Computed values

Zr4AgCu in Cmmm
functional: DFT (PBEsol)
lowest optical phonon at the zone centre (negative if imaginary): 73.17 cm⁻¹
electron-phonon coupling constant λ: 0.432
electrons' mean free path at 300 K: 5.470 nm

K2MgBrClI2 in Immm
functional: r2SCAN meta-GGA
calculated smallest direct gap: 4.137 eV